a-InZnO (In:Zn = 5:1), O atom (neighbours In at 2.01 Å (which has 5 O), In at 2.08 Å (5 O), In at 2.09 Å (6 O)), quenched structure 1, no defects, broadening of 1 eV, energy axis shifted so the ZnO peak matches experiment; LAK with a full core hole on r2SCAN geometries (remark: such values missed their lab check; a learned potential made the glass); O K-edge onset energy (σ = 0.25 Mb): 531.42 eV; O K-edge XAS intensity-weighted average energy (IWAE, 528–548 eV): 538.23 eV; position of the 1st of 3 absorption peaks at the O K edge: 533.1 eV; energy of the 2nd of 3 peaks in the O K-edge XANES: 536.8 eV; oxygen K-edge NEXAFS peak position (3rd peak out of 3): 543.3 eV
a-GaZnO (Ga:Zn = 1:1), Ga atom (bonded to 4 O; 3.72 Å from the defect) at an O vacancy holding two H (charge 0; as two H on metals; the missing O was bonded to 2 Ga and 1 Zn; nearest metals Ga at 1.8 Å, Zn at 2.0 Å, Zn at 3.0 Å, Zn at 3.1 Å and Ga at 3.2 Å); LAK on r2SCAN geometries (remark: such values missed their lab check; a learned potential made the glass; includes a lasting rearrangement of the glass); ⁷¹Ga quadrupole coupling constant (C_Q): -16.0 MHz
initially bare tetragonal SrTiO3(001), TiO2-ended, after adsorbing 0.8 HF per nm², 1.21 nm² cell; RPBE//r2SCAN+rVV10; E_vac(modified) − E_vac(unmodified), each relative to the potential deep in the slab: 0.39 eV
hydroxylated m-HfO2(-111) with terminal and bridging OH coverages of 2.3 and 2.3 nm⁻², adsorbed product of the step O-Hf(OtBu)3* + H2O → O-Hf(OH)(OtBu)2* + tBuOH (earlier: Hf(OtBu)4 binds at O-H and loses OtBu as tBuOH), adsorption density 0.76 nm⁻²; r2SCAN on r2SCAN+rVV10 geometries (remark: the product may have lower forms); vacuum-level shift upon adsorption (vs. the adsorbate-free surface): -0.90 eV
atomic Al adsorbed on Rh(111) precovered with 11.4 Al per nm², 1.57 nm² cell; rev-vdW-DF2 (remark: this method missed its lab check on clean surfaces; the surface itself rearranges; the layer has a lower arrangement that the search missed; the search may have missed a lower arrangement of the layer; the clean surface's cell may differ in width); weakening of adsorption relative to the clean surface (positive if weaker): 0.23 eV
2H-decorated Si vacancy near the Si3N4/Si(001) interface, 1.2 Å from interface 1 on the Si side; HISS (remark: one site in one model; includes a wider rearrangement of the stack; its rebonding leaves an atom further out short of a bond; not checked against measurements); −ΔE for the capture of 2 free H atoms, with q = 0 before and after capture: 6.74 eV; binding energy vs. 2 free H atoms (bound if > 0), Fermi energy at the valence-band maximum of Si: 6.74 eV
the aqueous cleavage of the Zr-O bond of Zr(OH)2F-OZr(OH)3 (a cluster model of ZrO2) by H2O2 (keeping its O-O bond), 3 further explicit waters, etchant at 1 mol/L, a path on which the metal first binds the new group; ωB97M-V/SMD//B3LYP-D4 (remark: this method missed its lab check; includes the metal's uptake of water; the metal may hold too few waters; forms with a further bridge, which can be much lower, were left out); E_rel(Int3) vs. separated reactants, bond unbroken, new non-aqua group on the metal: -175.6 kJ/mol; ΔE_TS4 for 2-fold H transfer vs. separated reactants: -133.7 kJ/mol; electronic energy of the fourth intermediate relative to the separated reactants (with the bond whole and a new group other than water on the metal): -185.0 kJ/mol; ΔE_elec of TS5 (Zr-O bond rupture) relative to infinitely separated reactants: -134.2 kJ/mol; electronic energy of the exit-channel complex relative to the separated-reactant asymptote: -146.2 kJ/mol
a-InZnO (In:Zn = 1:3), Zn atom (bonded to 4 O; to 5 O without the defect; 2.26 Å from the defect) at an O vacancy with one H 2.1 Å away (charge -1; as H on metal; the missing O was bonded to 2 In and 2 Zn; the metals nearest to the vacant site are Zn at 1.7 Å, In at 2.0 Å, Zn at 2.3 Å, In at 2.6 Å and Zn at 2.6 Å); LAK on r2SCAN geometries (remark: such values missed their lab check; a learned potential made the glass; it may ionize in a larger cell; metals trap two of the electrons, and in HSE06 such forms are almost never as stable as charge +1); nuclear quadrupole coupling constant C_Q of ⁶⁷Zn: -12.9 MHz
V_O defect in amorphous In-Ga-Zn oxide, In/Ga/Zn = 3/1/1, 168-atom model no. 6; r2SCAN + transition-state theory (remark: a learned potential made the glass; not checked against measurements); log D (base 10, D in cm²/s) at 100 °C with EF pinned at the CBM and trapping in the 0 charge state: -20.0; log D (base 10, D in cm²/s) at 200 °C with EF pinned at the CBM and trapping in the 0 charge state: -15.9; log D (base 10, D in cm²/s) at 300 °C with EF pinned at the CBM and trapping in the 0 charge state: -13.4
net reaction CoH(PF3)4 (gas) + 2 SiH3N(CH3)2 (gas) ⟶ CoSi2 (solid) + 2 HN(CH3)2 (gas) + 4 PF3 (gas) + 5/2 H2 (gas); rev-vdW-DF2 (remark: this method missed its lab check, putting depositions too far uphill); ZPE-uncorrected reaction energy (electronic energies only): 0.84 eV; Gibbs free energy change at 200 °C for gaseous reactants and products each at 1 bar: -3.01 eV; Gibbs free energy change at 300 °C for gaseous reactants and products each at 1 bar: -3.76 eV; Gibbs free energy change at 400 °C for gaseous reactants and products each at 1 bar: -4.51 eV
hexagonal lanthanum sesquioxide (space group P-3m1, trigonal), N–vacancy complex (N_O–Va_O), charge 0, spin 1/2, on the O site with 6 La at a mean 2.73 Å and the O site with 4 La at a mean 2.39 Å, about Cs symmetry, nucleus: La with 1 N at 2.33 Å and 5 O at 2.33 to 2.84 Å, 4.09 Å from the atom with the most spin, mean of 2 alike; PBEsol on HSE06 geometries (remark: the isotropic part lacks core polarization); isotropic part of the ¹³⁹La hyperfine tensor: 128 MHz; anisotropic ¹³⁹La hyperfine coupling constant b (A∥ = a + 2b): 18.2 MHz
B–O scission by aqueous F⁻ in borosilicate glass modeled as the BF2–OSi(OH)3 cluster, 3 additional explicit H₂O, etchant at 1 mol L⁻¹, associative reaction path; ωB97M-V/C-PCM//B3LYP-D4 (remark: this method missed its lab check); Gibbs free energy of the intermediate (adduct) relative to the separated reactants at 25 °C: -58.4 kJ/mol
bare (0001)-oriented cobalt surface, C atom (bonded to H and 2 C, and to Co of the surface) of intact adsorbed MgCp2, adsorption density 1.19 nm⁻²; r2SCAN ΔSCF on r2SCAN+rVV10 geometries (remark: not checked against measurements; partly dissociated, with a bond stretched by over 18%; at best metastable, as a reacted form is lower); core-level C 1s binding-energy shift (relative to C bonded to H, 2 C and Mg in gaseous MgCp2, after adding the adsorbate-free surface's work function): -0.49 eV; initial-state part of the C 1s shift (relative to C bonded to H, 2 C and Mg in gaseous MgCp2, after adding the adsorbate-free surface's work function): 2.12 eV; final-state (screening) part of the C 1s shift (relative to C bonded to H, 2 C and Mg in gaseous MgCp2, after adding the adsorbate-free surface's work function): -2.61 eV
CuAu-I ordered As2GaIn (space group P-4m2, tetragonal), migration of the He interstitial, an ordered alloy, path: the lowest for long-range travel within one plane, charge 0; PBEsol (remark: a rival form or path lies close; not checked against measurements); ΔVm (> 0 if the migration barrier rises under compression): 2.2 Å3; biaxial strain sensitivity of the activation energy for migration, (001) plane, tension positive: -9 meV/%; min. dE_m/dε over orientations (uniaxial stress ∥ [100], tetragonal cell, tensile ε > 0): -20 meV/%; largest (most positive) strain coefficient of the migration barrier over all orientations, uniaxial tension along tetragonal [100]: 11 meV/%
H interstitial near SiO2 on both polar faces of GaN, 1.8 Å into the amorphous SiO2 from interface 1, the Ga face, (0001), of GaN against SiO2, bonded to 1 O at charge +1, bonded to 1 Ga at charge -1, Fermi level at the VBM of GaN, against H2 molecules; r²SCAN (remark: one site in one model; not checked against measurements); E^f (q = +1): -1.92 eV; E^f (q = -1): 1.82 eV
short-circuited TiN(111)/Pca2_1-Hf0.5Zr0.5O2(001)/TiN(111) heterostructure with each electrode terminated by its Ti plane, 8 cation planes thick, ordered alloy, rock-salt TiN strained to fit the film, abrupt single-domain model, polarization counted from cubic fluorite, with Al in place of the metal of the electrode's first plane at its top interface; RPBE on r2SCAN+rVV10 geometries (remark: not checked against measurements; electrons in the film probably pin an interface's barrier; such voltages were far off in lab checks, mostly with the wrong sign); built-in bias Vbi (TE minus BE electron barrier, D = 0): -0.14 V